Computed values

1. AlGaIn2Te4 (P3m1): r2SCAN+rVV10 density ρ 5.22 g/cm³, cohesive energy E_c 3.18 eV/atom
2. Rh2Cu2Zn2Ge (I4/mmm), (110) surface: r2SCAN (remark: on (110), next to Cu and Rh) energy of dissociatively adsorbed H2 with adjacent fragments, using the r²SCAN functional -0.65 eV
3. Mn4O24P6Sr (R-3): HSE06 magnetization M 0.0 μB per atom
4. FeSnV (F-43m), (100) surface plane: r2SCAN work function φ 3.8 eV
5. BeHfPt5 (P4/mmm): r2SCAN shear modulus of elasticity 90 GPa, tensile modulus 239 GPa
6. B2Ba3O12Ti3 (P31m): r2SCAN ΔH_f -3.2 eV/atom
7. BaMo2O5F4 (P21), (001) surface: r2SCAN+rVV10 ionization energy (IE) calculated with a semilocal XC functional 8.49 eV, CBM depth below vacuum (semi-local functional) 6.22 eV
8. Co7GeTi4 (P-3m1), (01-12) surface plane: r2SCAN surface energy 2.2 J/m2
9. Ba4H6Lu3NaO6 (R-3): r2SCAN density ρ 5.77 g/cm³, energy above the lowest-energy combination of other phases 56 meV atom⁻¹, cohesive energy E_c 4.76 eV/atom
10. BaO6RbScW (F-43m): r2SCAN density ρ 6.72 g/cm³, cohesive energy E_c 6.13 eV/atom
11. Au5Bi6ReSb6 (P-3), (10-11) surface plane: r2SCAN surface energy 0.5 J/m2
12. AuC8PtSr2 (P-6m2): r2SCAN magnetization M 0.0 μB per atom